First-principles data

- GaZn$_3$Cu (Cmcm), (010) surface plane, film thickness 11.5 Å: optPBE-vdW computed band gap 0.00 eV
- ZnRh$_2$Ba (R-3m): HSEsol computed band gap 0.00 eV
- Ag4SnSe5, (001) film, about 8 Å thick: HSE06 computed band gap 0.00 eV
- ordered TaGaOBr$_{0.5}$Cl$_{3.5}$ (P1): rev-vdW-DF2 computed band gap 1.72 eV
- Zr$_3$Ba$_2$O$_8$ (C2/m): LDA computed band gap 3.80 eV
- Al$_6$CoRu$_4$Fe (Amm2): HSEsol (remark: not the ground state) computed band gap 0.00 eV
- ZnCo$_4$ (I4/m), (101) surface plane, film thickness 8.9 Å: HISS computed band gap 0.00 eV
- InGa2AlO6 (C2/c), (110) surface, 13.0 Å film: PBEsol computed band gap 1.98 eV